Q: What does LDA give for ordered Ba0.5Sr0.5S0.5Te0.5 (R3m)?
A: The K0 is 45 GPa.

Q: What does EAM (force field) give for PdAu4Ag (F-43m)?
A: The K0 is 139 GPa.

Q: What does SevenNet-l3i5 (machine-learned potential) give for CuAlF6 (P-3)?
A: The K0 is 35 GPa.

Task: estimate the PET-OMat-S (machine-learned potential) result for Cs2FeF5 (P4/mmm).
Answer: K0 21 GPa

Q: What does Stillinger-Weber (force field) give for Hg3ZnS2Se2 (Cmm2)?
A: The K0 is 64 GPa.

Q: What does MACE-MPA-0 (machine-learned potential) give for RhCoNi2Cu2 (Cm)?
A: The K0 is 175 GPa.

Task: estimate the MACE-MPA-0 (machine-learned potential) result for Ca3In (Cmcm).
Answer: K0 24 GPa

Task: estimate the HSE06 result for PtAg3 (P6_3/mmc) (unrelaxed symmetry: Cmcm).
Answer: K0 103 GPa

Task: estimate the SevenNet-0 (machine-learned potential) result for CoFe7 (Fm-3m).
Answer: K0 138 GPa

Task: estimate the PBEsol result for SnNi3 (I4/mmm).
Answer: K0 189 GPa

Task: estimate the r2SCAN result for Co4AgCu (Amm2).
Answer: K0 162 GPa

Q: What does PET-OMAD-S+D3(BJ) (machine-learned potential) give for Ag2CdGeSSe3 (Cm)?
A: The K0 is 57 GPa.